Simulation summary

According to r2SCAN+rVV10, YSnBi$_2$ (P4/mmm) has a minimum Bi–Bi interatomic distance of 3.13 Å and a nearest-neighbour Y–Sn distance of 3.22 Å.

According to r2SCAN+rVV10, GaCrTe3 (P21/m) has a nearest-neighbour Ga–Te distance of 2.56 Å and a nearest-neighbour Cr–Te distance of 2.74 Å.